| crystal | space group | theory | result |
|---|---|---|---|
| Li₂TiN₂ | #15 | DFT-HSE06 | volume per atom 8.7 Å^3/atom |
| Cd₁₃Sb₁₀ | #2 | r²SCAN+rVV10 | enthalpy of formation -0.06 eV/atom |
| BaThF₆ | #5 | DFT-r2SCAN | volume per atom 14.9 Å^3/atom |
| Y2PtAu4In | R3m | DFT-r2SCAN | enthalpy of formation -0.79 eV/atom |